- (1 1 0)-oriented Ba2SrIn surface (I-4, tetragonal), 10.0 Å thin film: PBEsol work function φ 2.35 eV
- TiTaMoIr (F-43m): r2SCAN cell parameter a 6.306 Å, density ρ 13.69 g/cm³, mean NN distance 2.731 Å, minimum nearest-neighbour distance 2.731 Å
- TaIr (I41/amd, tetragonal), Ti at the Ta position, 1 in every 18 substituted: vdW-DF-cx (remark: doubtful: it includes the strain energy of another functional's geometry) substitution energy -0.58 eV
- RuRhAl12 (Amm2, orthorhombic), neutral Rh antisite on the Al site (next to 10 Al and 1 Ru), supercell of 28 atoms: r2SCAN density of electronic states g(E) within roughly 0.4 eV on either side of the Fermi level 0.272 states/eV per atom